Simulation summary

antiparallel SnSe$_{2}$ homobilayer with the stacking sequence AbC AcB, compressed along the stacking direction at 2 GPa, stacking written bottom first, anions in caps / rev-vdW-DF2 (remark: not checked against measurements) / electrostatic potential difference (vacuum above minus vacuum below): 45.1 mV / frequency of the shearing vibration between rigid layers: 25.4 1/cm / interlayer breathing mode frequency in the rigid-layer approximation: 39.4 1/cm / avg. ESP at upper-layer atoms minus avg. ESP at lower-layer atoms: 51.3 mV
gaseous TeO2Br2, name: dibromodioxotellurium / binary-encounter-Bethe (BEB) theory on Hartree-Fock orbitals with an ωB97M-V threshold (remark: not checked against measurements) / electron-impact ionization rate constant (Maxwellian EEDF, T$_{e}$ = 2 eV): 1.6e-16 m³/s / electron-impact ionization rate constant (Maxwellian EEDF, T$_{e}$ = 3 eV): 1.7e-15 m³/s / electron-impact ionization rate constant (Maxwellian EEDF, T$_{e}$ = 5 eV): 1.4e-14 m³/s / electron-impact ionization rate constant (Maxwellian EEDF, T$_{e}$ = 10 eV): 8e-14 m³/s
P substituting for Si at the (211) twin boundary in C11b WSi2, substituting on the most compressed Si site, one solute atom per 0.85 nm² / DFT (r2SCAN) (remark: not checked against measurements) / E$_{seg}$ relative to a substitutional site in bulk WSi$_{2}$ (negative if bound): -0.50 eV
antipolar Pbca phase of HfO$_{2}$ with Mn substituted on 9.38% of the cation sites and 4.69% of the O sites vacant for charge compensation, no applied stress, one SQS realization with cell contents Hf$_{29}$Mn$_{3}$O$_{61}$ / HSE06 on r2SCAN+rVV10 geometries (remark: not checked against measurements; the polar phase is strongly distorted) / energy relative to the polar o-phase (Pca2_1): -1.8 meV per formula unit
antiparallel bilayer of boron phosphide on MoS2 midway between AbA Ba and AbA Cb stacking, stacking sequence read from the bottom up, capital letters denote anions, lattice-matched by strain / HSE06-D3(BJ) on r2SCAN+rVV10 geometries (remark: not checked against measurements) / electrostatic potential difference (vacuum above minus vacuum below): 150.0 mV
otherwise unpassivated Ge(001)-(2×1), reaction I* + H* → HI(g) (recombinative desorption) at facing atoms of two dimer rows (Ge-I and Ge-H), periodic surface cell, 2.56 nm² / RPBE//r2SCAN+rVV10 (remark: r2SCAN+rVV10 missed its lab check on barriers; no saddle was found) / activation barrier: 1.24 eV
a 2-atom Ru cluster on α-cristobalite SiO2(101) with 4.9 NH2 per nm², lowest form found, unreacted with the surface / r2SCAN+rVV10 (remark: this method missed its lab check; may include a change of the surface itself; an atom lies within the surface; the surface is metastable, as it has a lower form) / cluster binding energy per atom vs. separated adatoms on the surface (positive = bound): 0.78 eV / E$_{detach}$ (one atom to an isolated adatom): 1.55 eV
cubic Al (#225), cleavage along a (111) plane doped with W at Al sites, 1 W per 4 primitive in-plane unit cells (planar density 3.63 × 10¹⁴ cm⁻²), electrically neutral cell, cleaved between layers initially 2.30 Å apart, W on the relaxed fracture surface / DFT (r2SCAN) / E$_{vac}$ − E$_{F}$ (of the face with W): 4.19 eV
HfZrO4 (Cmmm), Si on Hf's site, with the pure elements as reservoirs / r2SCAN with HSE06 band edges (remark: not checked against measurements) / energy of defect formation with the Fermi level at the gap centre: 4.50 eV / thermodynamically stable charge state at E$_{F}$ = E$_{VBM}$ + E$_{g}$/2: 0.00 e
interstitial H in a non-crystalline In-Ga-Zn mixed oxide (In:Ga:Zn = 1:2:1 by moles of metal), per-site values, averaged / HSE06 (relaxed in HSE06) (remark: a learned potential made the glass; not checked against measurements) / minimum single-hop proton migration barrier to another O, q = +1: 0.79 eV
a-HfO$_{2}$/a-Al$_{2}$O$_{3}$ stack, O atom (bonded to 2 Hf at 2.01 to 2.12 Å and 1 Al at 2.04 Å; 2.3 Å from the defect's centre; 1.0 Å into the amorphous HfO2 from the interface) at an O vacancy (charge 0; 1.0 Å into the amorphous Al2O3 from the interface) in a stack / r2SCAN ΔSCF on HSE06 geometries (remark: atoms' shifts narrowly missed their lab check; one small model of the interface) / O 1s core-level shift relative to the same atom in the defect-free structure: 0.06 eV
reaction Co(Cp)* → Co* + (Cp)* on Co/Si-terminated CoSi2(110) / r2SCAN+rVV10//rev-vdW-DF2 (remark: this method puts whole depositions too far uphill) / ΔE$_{rxn}$ (species adsorbed separately): -0.44 eV
amorphous oxide with a metal composition of In:Ga:Zn = 2:1:1, O atom (bonded to 3 In and 1 Ga; 2.41 Å from the defect) at interstitial H (charge -1; as a hydroxyl; nearest metals Zn at 2.5 Å, Zn at 2.6 Å, Ga at 2.7 Å, In at 2.8 Å and Ga at 3.0 Å) / DFT (r2SCAN) (remark: not checked against measurements; a learned potential made the glass; the structure isn't a minimum in HSE06; metals trap two of the electrons, and in HSE06 such forms are almost never as stable as charge +1; includes a lasting rearrangement of the glass; without the cell's charged background, about 0.2 eV higher per unit of positive charge; with the core hole its sign may differ) / initial-state contribution to the O 1s binding energy shift from the average over O atoms in the defect-free film: 0.00 eV / initial-state oxygen 1s core-electron binding energy minus that of the same atom without the defect: 0.27 eV
hexagonal TaSi$_{2}$ (#180), W diffusion by exchange with a vacancy, occupying the Ta lattice site, associated with a missing Ta atom / DFT (r2SCAN) / QTAIM (Bader) net atomic charge of W at the saddle point: 0.23 e / magnetic moment of W at the transition state: 0.0 μB / defect relaxation volume in the saddle-point configuration: -1.9 Å3 / nearest tungsten-silicon distance at the transition state: 2.43 angstrom
dangling-bond center on nitrogen bonded to two silicon atoms in the interfacial region of SiO$_{2}$ on Si$_{3}$N$_{4}$, 0.4 Å deep in a-Si$_{3}$N$_{4}$, measured from interface 1 / HISS (remark: one site in one model; shallow levels aren't counted) / equilibrium trap charge state with E$_{F}$ at E$_{v}$ of a-Si$_{3}$N$_{4}$: 0.00 e / q at E$_{F}$ = E$_{CBM}$ of amorphous Si$_{3}$N$_{4}$: -1 e
amorphous oxide with a metal composition of In:Ga:Zn = 3:1:2, In atom (neighbours O at 2.08, 2.09, 2.18, 2.39 and 2.53 Å; nearest metal Zn at 3.24 Å; 1.98 Å from the defect) with the most spin in its sphere at an O vacancy (charge +1; the missing O was bonded to 3 In; nearest metals In at 2.0 Å, In at 2.0 Å, In at 2.2 Å, Ga at 3.5 Å and Zn at 3.7 Å) / HSE06 on r2SCAN geometries (remark: a learned potential made the glass; this form is never the stable one in HSE06) / s-like net spin within the atom's PAW radius: 0.069 electrons / p contribution to the atom's net spin in its projector augmented-wave (PAW) sphere: 0.052 electrons / d-orbital spin population in the atom's PAW sphere: 0.006 electrons
amorphous InGaZnO4 (cooled at 270 K/ps), O atom (bonded to 1 In and 2 Ga; 3.24 Å from the defect) at interstitial H (charge -1; as a hydroxyl; nearest metals Ga at 2.3 Å, Ga at 2.8 Å, In at 3.3 Å, In at 3.3 Å and In at 3.6 Å) / DFT (r2SCAN) (remark: not checked against measurements; a learned potential made the glass; metals trap two of the electrons, and in HSE06 such forms are almost never as stable as charge +1; without the cell's charged background, about 0.2 eV higher per unit of positive charge; with the core hole its sign may differ) / initial-state contribution to the O 1s binding energy shift from the average over O atoms in the defect-free film: 0.75 eV / initial-state oxygen 1s core-electron binding energy minus that of the same atom without the defect: -0.08 eV
free-standing (001) slab of polar orthorhombic (Pca21) HfO$_{2}$ with 6 cation layers, c as polar axis, positive polar surface functionalized with NH$_{2}$⁻ and negative one with H⁺, areal density 1 per 26 Å² each / r2SCAN+rVV10 (remark: not checked against measurements) / cation interlayer distance d_1,2, counted from the positive polar face: 2.401 angstrom / cation interlayer distance d_2,3, counted from the positive polar face: 2.499 angstrom / cation interlayer distance d_3,4, counted from the positive polar face: 2.502 angstrom / cation interlayer distance d_4,5, counted from the positive polar face: 2.528 angstrom / cation interlayer distance d_5,6, counted from the positive polar face: 2.486 angstrom
bulk GaN (P63mc) in which germanium occupies 6.25% of the nitrogen positions (impurity density 2.7×10²¹ cm⁻³), periodic charge-neutral doping, pristine r2SCAN lattice constants, SOC not included / TASK on r2SCAN geometries (remark: not checked against measurements) / doping-induced conduction band edge shift (aligned at the host cores): 0.031 eV / Bloch spectral weight of the CB edge: 81 % / germanium character of the conduction band edge: 0.9 % / spin splitting at the bottom of the conduction band (E$_{minority}$ − E$_{majority}$): 0.017 eV
Si–N bond-breaking reaction between OH⁻ and a cluster mimicking silicon nitride (Si(NH$_{2}$)(OH)$_{2}$-NH$_{2}$) under aqueous conditions, 3 added explicit waters, c(etchant) = 1 mol/L, along the associative path / DLPNO-CCSD(T)/CBS//B3LYP-D4 plus ωB97M-V/SMD solvation (remark: this method missed its lab check) / free energy of adduct intermediate IM3 with respect to the isolated reactants at 25 °C: 5.5 kJ/mol / G$_{rel}$ of the 4th TS (H transfer, 25 °C, zero at separated reactants): 27.4 kJ/mol / free energy ΔG of the fourth reaction intermediate referenced to infinitely separated reactants (adduct, 25 °C): 14.3 kJ/mol / relative free energy ΔG of the adduct IM5 at 25 °C (separated reactants taken as zero): 11.1 kJ/mol / product-complex free energy at 25 °C, referenced to the free reactants: -48.9 kJ/mol
amorphous oxide with a metal composition of In:Ga:Zn = 2:1:2, In atom (bonded to 5 O at 2.03 to 2.23 Å), pristine structure from quench run 4 / DFT (r2SCAN) (remark: such values missed their lab check, which had only other elements; a learned potential made the glass) / ¹¹⁵In quadrupole coupling C_Q (eQV_zz/h): -159 MHz / asymmetry parameter of the nuclear quadrupole interaction: 0.37
isolated neutral Br–Rb diatomic system, lowest electronic state found, classical scattering, repulsive part of the potential, vs. center-of-mass energy / scalar-relativistic r2SCAN (remark: not checked against measurements) / transport cross section at 100 eV: 4.94 Å² / transport cross section at 300 eV: 2.90 Å² / transport cross section at 1000 eV: 1.50 Å² / transport cross section at 3000 eV: 0.787 Å²
gaseous SnCl(NMe2)3 / PBE0-D3(BJ) / electric dipole moment: 1.81 D / highest occupied molecular orbital eigenvalue, ε$_{HOMO}$: -6.42 eV / theoretical HOMO–LUMO gap: 5.61 eV / ZPVE: 647.2 kJ/mol / molar entropy under standard conditions of pressure, 298 K: 551 J/(mol K) / harmonic frequency of the mode with the highest IR intensity: 985 1/cm
HCN* ⟶ CH* + N* at the Si-terminated (011) facet of PtSi (lattice constants b < a < c) / RPBE//rev-vdW-DF2 (remark: the surface itself rearranges; a much lower path may exist) / activation energy from the adsorbed reactant: 2.25 eV / apparent activation energy relative to the gas-phase reactant: 1.49 eV